At the HSE06-D3(BJ)//r²SCAN+rVV10 with a ωB97M-V cluster correction level, the etch step (*O)2SiCl2 + HCl(g) → (*O)SiCl3 + *OH (HCl breaking the Si-O back bond; once the site has reacted with 1 HCl) on amorphous SiO2 with a surface OH density of 4.1 nm⁻² (1.45 nm² slab cell, reaction at the Si with starting bonds of 1.60 and 1.61 Å to O and 2.03 and 2.04 Å to Cl, of which the 1.61 Å one is cleaved) (remark: r2SCAN+rVV10 missed its lab check on barriers; one patch of a glass that a learned potential made; one site of one small amorphous model; the surface is metastable, as it has a lower form) shows an activation barrier (from the adsorbed state) of 1.58 eV, a transition-state energy (relative to the separated reactants) of 1.15 eV and a reverse barrier of 1.22 eV. According to HSE06-D3(BJ)//r²SCAN+rVV10, the etch step (*Ge)2SiCl2 + HCl(g) → (*Ge)SiCl3 + *GeH (HCl breaking the Si-Ge back bond; once the site has reacted with 1 HCl) on Si0.5Ge0.5(100)-(2×1), with one Cl on each dimer atom (at the Si that starts bonded to Cl at 2.05, Cl at 2.07, Ge at 2.40 and Ge at 2.41 Å, whose 2.41 Å bond breaks, 1.22 nm² cell) (remark: r2SCAN+rVV10 missed its lab check on barriers; includes the strain of a crowded layer; one random arrangement of the alloy) has an activation barrier (from the adsorbed state) of 1.74 eV, a transition-state energy (relative to the separated reactants) of 1.56 eV and an overall barrier (largest rise from any state to a later one) of 1.74 eV. According to r²SCAN+rVV10, the reaction H(g) + Cl* → HCl(g) (abstraction by a radical) at a surface C atom at a step's edge on bilayer-stepped 4H-SiC(0001), otherwise H-saturated (H on an adjacent C, 2.62 nm² surface cell) (remark: this method missed its lab check on barriers) has an activation barrier (from the adsorbed state) of 0.04 eV, a transition-state energy (relative to the separated reactants) of -0.05 eV, a reverse barrier (from the adsorbed products) of 1.56 eV and an overall barrier (largest rise from any state to a later one, desorption included) of 0.16 eV. According to ωB97M-V//r²SCAN+rVV10, the reaction Si-H* + Si2H6 → Si-SiH2(SiH3)* + H2 on H-terminated Si(110) (one H per top-layer Si atom) (supercell area of 1.25 nm²) (remark: r2SCAN+rVV10 missed its lab check on barriers) has an activation barrier (from the adsorbed state) of 2.90 eV and a transition-state energy (relative to the separated reactants) of 2.60 eV.